Calculated properties

Q: What does Boltzmann equation in the hybrid HSE06 give for zincblende GaN (temperature: 300)?
A: The directionally averaged HSE06 κL at 300 K is 226.3 W/m·K, the smallest eigenvalue of κ_lat (HSE06, phonon BTE, T = 300 K) is 226.32 W/m·K, the κL,max/κL,min at 300 K (HSE06, BTE) is 1.00, the HSE06 mean relative line width of the phonon modes at 300 K from the Peierls-Boltzmann equation is 0.16 % and the relative coherence contribution to the lattice thermal conductivity at 300 K (BTE, HSE06) is 0.59 %.
Experimentally, GaN (phase not stated) has a thermal conductivity of 2.3 W/(cm K) (single crystal, freestanding bulk, low dislocation density).

Q: What does Boltzmann equation in the hybrid HSE06 give for Sc2LuNdO6 [Pmc2_1, #26] (temperature: 300)?
A: The directionally averaged HSE06 κL at 300 K is 2.19 W/m·K, the smallest eigenvalue of κ_lat (HSE06, phonon BTE, T = 300 K) is 2.07 W/m·K, the κL,max/κL,min at 300 K (HSE06, BTE) is 1.12, the HSE06 mean relative line width of the phonon modes at 300 K from the Peierls-Boltzmann equation is 4.20 % and the relative coherence contribution to the lattice thermal conductivity at 300 K (BTE, HSE06) is 24.00 %.

Q: What does Boltzmann equation in the hybrid HSE06 give for ScGaB2O6 [R-3, #148] (temperature: 300)?
A: The directionally averaged HSE06 κL at 300 K is 13.6 W/m·K, the smallest eigenvalue of κ_lat (HSE06, phonon BTE, T = 300 K) is 12.31 W/m·K, the κL,max/κL,min at 300 K (HSE06, BTE) is 1.16, the HSE06 mean relative line width of the phonon modes at 300 K from the Peierls-Boltzmann equation is 1.18 % and the relative coherence contribution to the lattice thermal conductivity at 300 K (BTE, HSE06) is 2.56 %.

Q: What does Boltzmann equation in the hybrid HSE06 give for Ge2ON2 [Cmc21] (temperature: 300)?
A: The directionally averaged HSE06 κL at 300 K is 43.0 W/m·K, the smallest eigenvalue of κ_lat (HSE06, phonon BTE, T = 300 K) is 31.92 W/m·K, the κL,max/κL,min at 300 K (HSE06, BTE) is 1.59, the HSE06 mean relative line width of the phonon modes at 300 K from the Peierls-Boltzmann equation is 0.70 % and the relative coherence contribution to the lattice thermal conductivity at 300 K (BTE, HSE06) is 0.00 %.

Task: estimate the Boltzmann equation in the hybrid HSE06 result for TaHfLuO3 [P-6, #174] (temperature: 300).
Answer: directionally averaged HSE06 κL at 300 K 18.6 W/m·K, smallest eigenvalue of κ_lat (HSE06, phonon BTE, T = 300 K) 16.13 W/m·K, κL,max/κL,min at 300 K (HSE06, BTE) 1.46, HSE06 mean relative line width of the phonon modes at 300 K from the Peierls-Boltzmann equation 1.03 % and relative coherence contribution to the lattice thermal conductivity at 300 K (BTE, HSE06) 0.82 %

Q: What does Boltzmann equation in the hybrid HSE06 give for 4H-GaP (temperature: 300)?
A: The directionally averaged HSE06 κL at 300 K is 96.8 W/m·K, the smallest eigenvalue of κ_lat (HSE06, phonon BTE, T = 300 K) is 85.00 W/m·K, the κL,max/κL,min at 300 K (HSE06, BTE) is 1.21, the HSE06 mean relative line width of the phonon modes at 300 K from the Peierls-Boltzmann equation is 0.54 % and the relative coherence contribution to the lattice thermal conductivity at 300 K (BTE, HSE06) is 0.11 %.
As measured, GaP (F-43m) has a thermal conductivity of 0.77 W/(cm K) (300 K, n-type).

Task: estimate the Boltzmann equation in the hybrid HSE06 result for CuYO2 [R-3m, #166] (temperature: 300).
Answer: directionally averaged HSE06 κL at 300 K 24.6 W/m·K, smallest eigenvalue of κ_lat (HSE06, phonon BTE, T = 300 K) 20.45 W/m·K, κL,max/κL,min at 300 K (HSE06, BTE) 1.60, HSE06 mean relative line width of the phonon modes at 300 K from the Peierls-Boltzmann equation 1.54 % and relative coherence contribution to the lattice thermal conductivity at 300 K (BTE, HSE06) 1.70 %

Task: estimate the Boltzmann equation in the hybrid HSE06 result for AlSc3Mg2S8 [R-3m, #166] (temperature: 300).
Answer: directionally averaged HSE06 κL at 300 K 9 W/m·K, smallest eigenvalue of κ_lat (HSE06, phonon BTE, T = 300 K) 8.84 W/m·K, κL,max/κL,min at 300 K (HSE06, BTE) 1.03, HSE06 mean relative line width of the phonon modes at 300 K from the Peierls-Boltzmann equation 1.52 % and relative coherence contribution to the lattice thermal conductivity at 300 K (BTE, HSE06) 4.39 %

Q: What does Boltzmann equation in the hybrid HSE06 give for AlSi2C2N [P63mc] (temperature: 300)?
A: The directionally averaged HSE06 κL at 300 K is 300.8 W/m·K, the smallest eigenvalue of κ_lat (HSE06, phonon BTE, T = 300 K) is 206.86 W/m·K, the κL,max/κL,min at 300 K (HSE06, BTE) is 1.68, the HSE06 mean relative line width of the phonon modes at 300 K from the Peierls-Boltzmann equation is 0.16 % and the relative coherence contribution to the lattice thermal conductivity at 300 K (BTE, HSE06) is 0.05 %.

Task: estimate the Boltzmann equation in the hybrid HSE06 result for Ta2CuO6 [P2_1/c, #14] (temperature: 300) (remark: without scattering by spins).
Answer: directionally averaged HSE06 κL at 300 K 4.18 W/m·K, smallest eigenvalue of κ_lat (HSE06, phonon BTE, T = 300 K) 3.94 W/m·K and κL,max/κL,min at 300 K (HSE06, BTE) 1.15

Q: What does Boltzmann equation in the hybrid HSE06 give for SnGe2O6 [P42/mnm] (temperature: 300)?
A: The directionally averaged HSE06 κL at 300 K is 24.7 W/m·K, the smallest eigenvalue of κ_lat (HSE06, phonon BTE, T = 300 K) is 22.75 W/m·K, the κL,max/κL,min at 300 K (HSE06, BTE) is 1.26, the HSE06 mean relative line width of the phonon modes at 300 K from the Peierls-Boltzmann equation is 1.01 % and the relative coherence contribution to the lattice thermal conductivity at 300 K (BTE, HSE06) is 2.02 %.

Task: estimate the Boltzmann equation in the hybrid HSE06 result for zincblende ZnS [F-43m, #216] (temperature: 300).
Answer: directionally averaged HSE06 κL at 300 K 35.5 W/m·K, smallest eigenvalue of κ_lat (HSE06, phonon BTE, T = 300 K) 35.46 W/m·K, κL,max/κL,min at 300 K (HSE06, BTE) 1.00, HSE06 mean relative line width of the phonon modes at 300 K from the Peierls-Boltzmann equation 1.93 % and relative coherence contribution to the lattice thermal conductivity at 300 K (BTE, HSE06) 1.01 %
When it is measured, the thermal conductivity is 26.4 W/(m K) (zincblende, 273 K, natural mineral).

Task: estimate the Boltzmann equation in the hybrid HSE06 result for Co2CaGeO6 [C2/m, #12] (temperature: 300).
Answer: directionally averaged HSE06 κL at 300 K 21.7 W/m·K, smallest eigenvalue of κ_lat (HSE06, phonon BTE, T = 300 K) 7.02 W/m·K, κL,max/κL,min at 300 K (HSE06, BTE) 4.20, HSE06 mean relative line width of the phonon modes at 300 K from the Peierls-Boltzmann equation 0.70 % and relative coherence contribution to the lattice thermal conductivity at 300 K (BTE, HSE06) 1.00 %

Q: What does Boltzmann equation in the hybrid HSE06 give for GaBeB [F-43m, #216] (temperature: 300)?
A: The directionally averaged HSE06 κL at 300 K is 20.0 W/m·K, the smallest eigenvalue of κ_lat (HSE06, phonon BTE, T = 300 K) is 19.92 W/m·K, the κL,max/κL,min at 300 K (HSE06, BTE) is 1.00, the HSE06 mean relative line width of the phonon modes at 300 K from the Peierls-Boltzmann equation is 1.60 % and the relative coherence contribution to the lattice thermal conductivity at 300 K (BTE, HSE06) is 2.00 %.

Task: estimate the Boltzmann equation in the hybrid HSE06 result for zincblende ZnTe (temperature: 300).
Answer: directionally averaged HSE06 κL at 300 K 17.4 W/m·K, smallest eigenvalue of κ_lat (HSE06, phonon BTE, T = 300 K) 17.35 W/m·K, κL,max/κL,min at 300 K (HSE06, BTE) 1.00, HSE06 mean relative line width of the phonon modes at 300 K from the Peierls-Boltzmann equation 0.99 % and relative coherence contribution to the lattice thermal conductivity at 300 K (BTE, HSE06) 0.68 %
As measured, it has a thermal conductivity of 0.18 W/(cm K) (300 K, lattice part).

Q: What does Boltzmann equation in the hybrid HSE06 give for Be4TeO7 [F-43m, #216] (temperature: 300)?
A: The directionally averaged HSE06 κL at 300 K is 73.2 W/m·K, the smallest eigenvalue of κ_lat (HSE06, phonon BTE, T = 300 K) is 73.17 W/m·K, the κL,max/κL,min at 300 K (HSE06, BTE) is 1.00, the HSE06 mean relative line width of the phonon modes at 300 K from the Peierls-Boltzmann equation is 0.30 % and the relative coherence contribution to the lattice thermal conductivity at 300 K (BTE, HSE06) is 1.00 %.

Q: What does Boltzmann equation in the hybrid HSE06 give for CrMg4S5 [Cc, #9] (temperature: 300) (remark: without scattering by spins)?
A: The directionally averaged HSE06 κL at 300 K is 5.68 W/m·K, the smallest eigenvalue of κ_lat (HSE06, phonon BTE, T = 300 K) is 5.00 W/m·K and the κL,max/κL,min at 300 K (HSE06, BTE) is 1.32.

Q: What does Boltzmann equation in the hybrid HSE06 give for CrGaF6 [P312, #149] (temperature: 300) (remark: without scattering by spins)?
A: The directionally averaged HSE06 κL at 300 K is 13.8 W/m·K, the smallest eigenvalue of κ_lat (HSE06, phonon BTE, T = 300 K) is 11.65 W/m·K and the κL,max/κL,min at 300 K (HSE06, BTE) is 1.56.

Task: estimate the Boltzmann equation in the hybrid HSE06 result for Be2SiO4 [R-3] (temperature: 300).
Answer: directionally averaged HSE06 κL at 300 K 61.2 W/m·K, smallest eigenvalue of κ_lat (HSE06, phonon BTE, T = 300 K) 51.14 W/m·K, κL,max/κL,min at 300 K (HSE06, BTE) 1.59, HSE06 mean relative line width of the phonon modes at 300 K from the Peierls-Boltzmann equation 0.31 % and relative coherence contribution to the lattice thermal conductivity at 300 K (BTE, HSE06) 1.34 %

Q: What does Boltzmann equation in the hybrid HSE06 give for BeZnTe2 [I-42d, #122] (temperature: 300)?
A: The directionally averaged HSE06 κL at 300 K is 16.1 W/m·K, the smallest eigenvalue of κ_lat (HSE06, phonon BTE, T = 300 K) is 15.42 W/m·K, the κL,max/κL,min at 300 K (HSE06, BTE) is 1.07, the HSE06 mean relative line width of the phonon modes at 300 K from the Peierls-Boltzmann equation is 0.49 % and the relative coherence contribution to the lattice thermal conductivity at 300 K (BTE, HSE06) is 0.85 %.

Q: What does Boltzmann equation in the hybrid HSE06 give for B4As3P [I-42m, #121] (temperature: 300)?
A: The directionally averaged HSE06 κL at 300 K is 360.1 W/m·K, the smallest eigenvalue of κ_lat (HSE06, phonon BTE, T = 300 K) is 339.70 W/m·K, the κL,max/κL,min at 300 K (HSE06, BTE) is 1.09, the HSE06 mean relative line width of the phonon modes at 300 K from the Peierls-Boltzmann equation is 0.10 % and the relative coherence contribution to the lattice thermal conductivity at 300 K (BTE, HSE06) is 0.00 %.

Task: estimate the Boltzmann equation in the hybrid HSE06 result for HfZr2O3 [P-62m] (temperature: 300) (remark: k-mesh untested).
Answer: directionally averaged HSE06 κL at 300 K 22.9 W/m·K, smallest eigenvalue of κ_lat (HSE06, phonon BTE, T = 300 K) 18.94 W/m·K and κL,max/κL,min at 300 K (HSE06, BTE) 1.31

Q: What does Boltzmann equation in the hybrid HSE06 give for AlNa5KAs3 [P-1, #2] (temperature: 300)?
A: The directionally averaged HSE06 κL at 300 K is 0.53 W/m·K, the smallest eigenvalue of κ_lat (HSE06, phonon BTE, T = 300 K) is 0.44 W/m·K, the κL,max/κL,min at 300 K (HSE06, BTE) is 1.31, the HSE06 mean relative line width of the phonon modes at 300 K from the Peierls-Boltzmann equation is 7.71 % and the relative coherence contribution to the lattice thermal conductivity at 300 K (BTE, HSE06) is 52.37 %.

Q: What does Boltzmann equation in the hybrid HSE06 give for GaRbCs2OS2 [P2_1/c, #14] (temperature: 300)?
A: The directionally averaged HSE06 κL at 300 K is 0.36 W/m·K, the smallest eigenvalue of κ_lat (HSE06, phonon BTE, T = 300 K) is 0.32 W/m·K, the κL,max/κL,min at 300 K (HSE06, BTE) is 1.23, the HSE06 mean relative line width of the phonon modes at 300 K from the Peierls-Boltzmann equation is 7.50 % and the relative coherence contribution to the lattice thermal conductivity at 300 K (BTE, HSE06) is 45.71 %.